* Zn3MnO4 in P3m1: r2SCAN+U+rVV10 E_form -1.75 eV atom⁻¹
* ZnBe5N4 in P63mc, no. 186: DFT-HSE06 calculated lowest direct bandgap 4.27 eV
* MgTa2O6 in P42/mnm, no. 136: DFT-r2SCAN mass per unit volume 7.81 g/cm3, decomposition energy ΔEd (compound minus competing phases) 6 meV atom⁻¹, atomization energy per atom 6.99 eV atom⁻¹
* Cu2AlBS4 in I-4: r2SCAN+rVV10 min. optical phonon freq. (Γ point) 91 cm⁻¹, ω_max(Γ) without LO-TO splitting 612 cm⁻¹
* LiVO(AsO4) in Pnma, no. 62: r2SCAN+U E_form -2.08 eV atom⁻¹
* Bi4GeS7 in P-3m1: r2SCAN+D4 mass per unit volume 6.19 g/cm3, decomposition energy ΔEd (compound minus competing phases) 55 meV atom⁻¹
* Ba2CoGe2O7 in P-421m, no. 113: DFT-r2SCAN calculated lowest direct bandgap 1.80 eV
* PbSnS3 in C2/m, no. 12: r2SCAN+rVV10 E_form -0.50 eV atom⁻¹
* Th2SnN2Br in P4/nmm, no. 129, no spin: DFT-r2SCAN B0 46 GPa
* CaY2I6 in P312, no. 149: r2SCAN+rVV10 total magnetic moment per atom 0.00 μ_B/atom
* Lu2BiO2F5 in Imm2, no. 44: DFT-HSE06 atomic volume 12.7 Å³ per atom
* CrVF6 in R-3, no. 148: r2SCAN+U calculated lowest direct bandgap 1.87 eV
* SrMnO4 in I41/amd, no. 141: DFT-r2SCAN max. atomic moment 0.81 μ_B, magnetization 0.13 T, magnitude of the spin polarisation of the Fermi-level density of states 100 %, magnetic energy difference ΔE = E_other − EFM (lowest-energy other order) 19 meV per magnetic atom
* CsRaInTe3 in Cmcm, no. 63: DFT-PBE mass per unit volume 4.80 g/cm3, atomization energy per atom 2.97 eV atom⁻¹
* NaCo(CO3)2 in R-3, no. 148, no spin: DFT-r2SCAN E_form -1.54 eV atom⁻¹
* BiAuSCl2 in Cmcm, no. 63: r2SCAN+rVV10 E_form -0.69 eV atom⁻¹